First-principles data

Q: What does SevenNet-0 (machine-learned potential) give for TiAuIn2 (#123)?
A: The V/N is 19.9 Å3/atom.

Task: estimate the GAM result for ordered SrNi2Ge0.5Si0.5 (#164) (remark: doubtful: it includes the strain energy of another functional's geometry).
Answer: ΔEf -0.22 eV/atom

Q: What does PET-OMat-S (machine-learned potential) give for ordered Ta0.75Nb0.25Au2 (#71)?
A: The aggregate shear-wave velocity VS is 1.934 km/s and the Debye temperature ΘD from the average sound velocity is 249.1 K.

Q: What does SOGGA give for ScAgGa (P-6m2)?
A: The density of states within about 0.4 eV of the Fermi energy is 0.652 states/eV per atom.

Q: What does r²SCAN give for Zr5C4N (Immm)?
A: The ΔEf is -1.29 eV/atom.

Q: What does AM05 give for K2Li2PbO4 (C2/m)?
A: The calculated energy gap between occupied and unoccupied states is 1.626 eV.

Q: What does r²SCAN give for a neutral S vacancy defect (VS) (site 2 of 5) in Cd6S5Se (#8) (periodic cell with 36 atoms)?
A: The calculated largest gap near EF is 1.935 eV and the calculated energy gap between occupied and unoccupied states is 1.935 eV.

Task: estimate the HSE result for TaTi9Rh6 (Cm) (far pair).
Answer: density of states within about 0.4 eV of the Fermi energy 0.574 states/eV per atom

Q: What does optPBE-vdW give for Sc3Zn2Ga (P-3m1)?
A: The density of states within about 0.4 eV of the Fermi energy is 0.748 states/eV per atom.

Q: What does r²SCAN give for the ZrPdAg (11-20) surface (#194) (film thickness 9.4 Å)?
A: The WF is 4.04 eV.

Task: estimate the HISS result for Zn5S2SeTe2 (I-4m2) (remark: doubtful).
Answer: directional harmonic mean hole mass ⟨1/mh*⟩⁻¹ 0.361 m₀

Q: What does HSE give for Ni-site Pd (PdNi) in Ni3Ga7 (#229) (sublattice concentration 1/12)?
A: The substitution energy E_sub is -0.49 eV.

Q: What does r²SCAN+rVV10 give for the PtNiF2 (11-20) surface (#166) (film thickness 4.2 Å)?
A: The density of states within about 0.2 eV of the Fermi energy is 0.405 states/eV per atom and the maximum site-projected spin moment is 1.733 Bohr magnetons.

Q: What does mBEEF give for Sn-site Bi (BiSn) in Al2SnWO8 (#8) (sublattice concentration 1/4)?
A: The net spin magnetic moment per cell is 1.001 Bohr magnetons and the maximum site-projected spin moment is 0.222 Bohr magnetons.

Q: What does GGA-PBEsol give for Y2AuSi2 (P4/mbm)?
A: The V/N is 19.7 Å3/atom.

Q: What does SCAN+rVV10 give for the (10-10) surface of MnSe (P63mc) (7.2 Å film) (remark: not the ground state)?
A: The electron affinity (EA) is 3.97 eV.

Q: What does MACE-MPA-0 (machine-learned potential) give for Cs2Hg3Sn2S8 (#2) (remark: doubtful: it relaxed to a cell whose proportions differ from the given one's by over 8%)?
A: The V/N is 33.6 Å3/atom.

Q: What does GGA-PBEsol give for the ordered Sn0.25Ge0.75 (010) surface (#44) (13.7 Å slab, dangling bonds saturated with H)?
A: The WF is 4.29 eV.

Task: estimate the WC result for Cu4Al3 (#148).
Answer: density of states within about 0.4 eV of the Fermi energy 0.199 states/eV per atom

Q: What does GGA-PBEsol give for a neutral Hf-on-In antisite (next to 4 Hf, 2 In and 6 Ti) in Hf2Ti4In3 (C2/m) (27-atom cell, from the pure elements)?
A: The E_f is 0.78 eV.

Task: estimate the GGA-PBEsol result for Ni-site Rh (RhNi) in Ba3NiO4 (#167) (sublattice concentration 1/4).
Answer: net spin magnetic moment per cell 5 Bohr magnetons and maximum site-projected spin moment 1.232 Bohr magnetons

Task: estimate the GGA-PBEsol result for Rb2NiBr5 (#107).
Answer: maximum site-projected spin moment 0.650 Bohr magnetons

Task: estimate the HISS result for the Mg2CdO3 (010) surface (#9) (film thickness 15.1 Å) (remark: doubtful: it includes the strain energy of another functional's geometry).
Answer: surface energy 1.20 J m⁻²

Task: estimate the HSE result for the ordered Cd0.4Hg0.6S0.4Te0.6 (11-20) surface (#160) (film thickness 8.8 Å).
Answer: electron affinity (EA) 4.06 eV